Compound, System, Functional, Remark, Ground-state QTAIM charge of Co [e], Bader charge of Co with the core hole (hole charge included) [e], Change in adsorbate Bader electron population from the ground state to the core-hole state (overestimates electron transfer)
bare α-Al2O3(0001), "Co atom (bonded to 5 C and Co) of intact adsorbed dicobalt hexacarbonyl tert-butylacetylene, coverage 0.73 per nm²", r2SCAN on r2SCAN+rVV10 geometries, a bond of the surface opens, 0.53, 0.38, 0.18